With HSE12s, we obtain for AgAu (P-6m2) a theoretical band gap of 0.00 eV.
With PBEsol, we obtain for K6S2Se (I4/mmm) an avg. NN distance rNN of 3.206 angstrom, a lattice parameter along the a axis of 5.255 angstrom, a lattice constant c of 22.33 angstrom and a mean radius of the first coordination shell around the potassium site of 3.475 angstrom.
With r2SCAN, we obtain for Ga3AuSr (I4mm) an atomic volume of 21.1 Å3/atom.
With r2SCAN, we obtain for AuAg2Li3At6 (P31m) a me* of 0.15 m_0.
With r²SCAN+D3(BJ), we obtain for GaSbSe4 (P-42c) an atomic volume of 31.3 Å3/atom.
Calculations on Fr4CuBr3 (Cmmm) with PBEsol yield a bulk elastic modulus of 11 GPa.
Calculations on Pd5Mn (P4/mmm) with r2SCAN (remark: not the ground state) yield a DOS near EF (about ±0.2 eV) of 0.975 states/eV per atom, an electron spin polarization in an energy window around EF of 40.04 % and a highest spin moment of any atom of 4.175 μB.
Calculations on MgCaS2 (P4/mmm) with DD-r²SCANH yield a theoretical band gap of 3.87 eV.